First-principles data

La4Zr3TiBi2Sb2 (C2) | DFT (r2SCAN) | avg. NN distance at the Ti site (8 neighbors) 3.095 Å